compound	system	theory	remark	result
bare (0001) surface of α-Al2O3	surface O atom (bonded to 2 Al, and to Si of the adsorbate; 0.1 Å above the adsorbate-free surface's top heavy atom) beside reacted SiMe2Cl2 (split into C2H6ClSi (on O) and Cl (on Al)), adsorbed at an areal density of 0.73/nm²	r2SCAN on r2SCAN+rVV10 geometries	other products may be lower	atoms-in-molecules (AIM) charge on O in the ground state -1.68 e; final-state Bader charge of O, including the core-hole charge -0.98 e
a-SiO2 with OH coverage of 4.1 nm⁻²	surface O atom (bonded to Si, and to Al of the adsorbate; 0.4 Å below the adsorbate-free surface's top heavy atom) beside the adsorbed product of the step O-H* + (O)2AlMe* → (O)3Al* + CH4 (earlier: AlMe3 monomer binds at O-H and loses Me as CH4, then the grafted group loses Me as CH4 to another O-H), adsorbed at an areal density of 0.69/nm²	r2SCAN on r2SCAN+rVV10 geometries	one small patch, and a learned potential made the glass; the surface is metastable, as it has a lower form; the product may have lower forms	atoms-in-molecules (AIM) charge on O in the ground state -1.60 e; final-state Bader charge of O, including the core-hole charge -0.87 e
bare monoclinic ZrO2(-111)	surface O atom (bonded to 2 Zr, and to Al of the adsorbate; level with the adsorbate-free surface's top heavy atom) beside intact adsorbed AlEt3, coverage 0.75 per nm²	r2SCAN on r2SCAN+rVV10 geometries	-	atoms-in-molecules (AIM) charge on O in the ground state -1.42 e; final-state Bader charge of O, including the core-hole charge -0.86 e
clean hexagonal La2O3(0001)	surface O atom (bonded to H and 3 La; donating an H bond to O; 0.4 Å above the adsorbate-free surface's top heavy atom) beside reacted HCOOH (split into CHO2 (on La) and H (on O)), adsorbed at an areal density of 0.83/nm²	r2SCAN on r2SCAN+rVV10 geometries	other products may be lower; a little less sure, as it converged slowly	final-state Bader charge of O, including the core-hole charge -0.86 e
baddeleyite-type hafnium(IV) oxide	complex formed by an Al atom occupying a Hf lattice site and an interstitial Cu atom, charge state +2	r²SCAN	-	Q_O (Bader, single atom at r = 1.4 Å from the defect centre) -1.25 e; Q_O (Bader, single atom at r = 1.6 Å from the defect centre) -1.19 e; Q_O (Bader, single atom at r = 1.9 Å from the defect centre) -1.42 e; Q_O (Bader, single atom at r = 2.6 Å from the defect centre) -1.39 e; q_Bader(O) for one atom at 2.8 Å from the defect center (3rd highest in value of 3 site types there) -1.44 e; Bader atomic charge of a single oxygen atom located 2.8 Å from the centre of the defect, ranked 2nd highest by value of 3 types at that distance -1.30 e